Computed values

r2SCAN+rVV10 gives a top Mg atom (originally bonded to 5 Cl) carrying 2 hfac (the surface has 2 Cl fewer) on (10-14) facet of MgCl2 (in-plane supercell area: 1.56 nm2) a Bader net atomic charge (NAC) of Mg of 1.77 e, a combined Bader charge of the ligands of -1.86 e, an outward shift of the Mg atom of 0.37 Å, a d_min(Mg–surface) of 2.51 Å and a number of surface bonds retained by the Mg atom of 3.
r²SCAN predicts that a Mg atom occupying a Zr lattice site in ordered Hf0.5Zr0.5O2 (space group P21) (ordered phase of the alloy) has a magnesium Bader net charge at a total defect charge of 0 of 1.77 e and a magnesium Bader net charge at a total defect charge of -2 of 1.78 e.
r2SCAN+rVV10 gives a top Mg atom (originally bonded to 5 F) carrying 1 TMEDA (TMEDA = tetramethylethylenediamine) on (110) facet of MgF2 (in-plane supercell area: 1.58 nm2) a Bader net atomic charge (NAC) of Mg of 1.79 e, a combined Bader charge of the ligands of 0.06 e, an outward shift of the Mg atom of 0.26 Å, a d_min(Mg–surface) of 1.98 Å and a number of surface bonds retained by the Mg atom of 5.
r2SCAN+rVV10 gives a top Mg atom (originally bonded to 5 O) carrying 1 acac (the surface has 1 H on its O atoms) on bare MgO(100) (1.41 nm² cell) a Bader net atomic charge (NAC) of Mg of 1.75 e, a combined Bader charge of the ligands of -0.92 e, an outward shift of the Mg atom of 0.15 Å, a d_min(Mg–surface) of 2.03 Å and a number of surface bonds retained by the Mg atom of 5.